HSE06 gives NbFr2Br6(110) in Fm-3m, No. 225 (film thickness 11.4 Å) a density of states within about 0.2 eV of the Fermi energy of 0.590 states/eV per atom.
r2SCAN gives NiFeTi4(010) in Cmmm, No. 65 (film thickness 14.3 Å) (remark: doubtful) a density of states within about 0.2 eV of the Fermi energy of 0.879 states/eV per atom, a spin polarization near the Fermi level of 23.95 % and a maximum atom-resolved spin moment of 1.644 μB.
HISS predicts that a slab model of the (10-11) surface of RhRu (~9 Å slab cut parallel to the {20-21} planes of the hexagonal parent structure) has a density of states within about 0.2 eV of the Fermi energy of 0.769 states/eV per atom.
PBEsol predicts that GaPdRhBa2 in P4/nmm, No. 129 (remark: doubtful) has a density of states within about 0.2 eV of the Fermi energy of 0.407 states/eV per atom.
HSE06 gives AlY6Te2(10-10) in P-62m, No. 189 (film thickness 14.2 Å) a density of states within about 0.2 eV of the Fermi energy of 0.739 states/eV per atom.
r2SCAN+rVV10 gives the (110) surface of RuRh2NiAl4 in P4mm (10.5 Å film) a density of states within about 0.2 eV of the Fermi energy of 0.360 states/eV per atom.
PBEsol predicts that CrNdO4(110) in I4_1/amd, No. 141 (film thickness 5.1 Å) has a density of states within about 0.2 eV of the Fermi energy of 0.909 states/eV per atom, a spin polarization near the Fermi level of 99.90 % and a maximum atom-resolved spin moment of 2.992 μB.
MS1 gives ordered Pt2Ge0.2Si0.8(100) in C2/m, No. 12 (film thickness 10.2 Å) a density of states within about 0.2 eV of the Fermi energy of 0.350 states/eV per atom.
PBEsol predicts that Sn2NiCu2Au(100) in C2/m, No. 12 (film thickness 6.5 Å) (remark: doubtful) has a density of states within about 0.2 eV of the Fermi energy of 0.602 states/eV per atom.
r2SCAN gives ZnRh3La2(10-10) in P6_3/mmc, No. 194 (film thickness 14.5 Å) a density of states within about 0.2 eV of the Fermi energy of 0.643 states/eV per atom.
LDA predicts that Bi2Sn2Ca in R-3m, No. 166 has a density of states within about 0.2 eV of the Fermi energy of 0.108 states/eV per atom.
vdW-DF-cx predicts that InZnNiPd in F-43m, No. 216 has a density of states within about 0.2 eV of the Fermi energy of 0.471 states/eV per atom and a mean carrier speed at the Fermi energy of 7.418 10⁵ m/s.
r2SCAN+SOC gives Y3Te2Se(110) in I4/mmm, No. 139 (film thickness 11.8 Å) a density of states within about 0.2 eV of the Fermi energy of 0.486 states/eV per atom.
LDA predicts that AlNiRhY2(100) in Imm2, No. 44 (film thickness 8.2 Å) has a density of states within about 0.2 eV of the Fermi energy of 0.887 states/eV per atom.
HISS+SOC gives the (110) surface of TaRu3Al2 in P4/mmm (4.3 Å film) a density of states within about 0.2 eV of the Fermi energy of 0.544 states/eV per atom.
PBEsol gives Al4Ir3(0001) in R-3m, No. 166 (film thickness 13.5 Å) a density of states within about 0.2 eV of the Fermi energy of 0.438 states/eV per atom.
HSE12s gives Ag3Pt2(10-11) in R-3m, No. 166 (film thickness 9.6 Å) a density of states within about 0.2 eV of the Fermi energy of 0.344 states/eV per atom.
PBEsol predicts that In2Y6C(111) in Fm-3m, No. 225 (film thickness 22.4 Å) has a density of states within about 0.2 eV of the Fermi energy of 0.747 states/eV per atom.
PBEsol gives the (11-20) surface of IrPd5 in P-6m2 (5.5 Å film) a density of states within about 0.2 eV of the Fermi energy of 2.015 states/eV per atom.
HSE06 predicts that ZnCu2Mg4(0001) in R-3m, No. 166 (film thickness 14.1 Å) has a density of states within about 0.2 eV of the Fermi energy of 0.317 states/eV per atom.
vdW-DF3-opt2 predicts that TaZrSi(100) in P4/nmm, No. 129 (film thickness 5.7 Å) has a density of states within about 0.2 eV of the Fermi energy of 1.173 states/eV per atom.
r2SCAN gives NiPdPtCo(100) in I-4m2, No. 119 (film thickness 7.5 Å) a density of states within about 0.2 eV of the Fermi energy of 0.874 states/eV per atom, a spin polarization near the Fermi level of -65.37 % and a maximum atom-resolved spin moment of 2.252 μB.
r2SCAN predicts that Si2C(110) in I4_1/amd, No. 141 (film thickness 5.7 Å) has a density of states within about 0.2 eV of the Fermi energy of 0.364 states/eV per atom.
r2SCAN predicts that the (110) surface of La3InGe in Fmmm (5.8 Å film) has a density of states within about 0.2 eV of the Fermi energy of 1.035 states/eV per atom.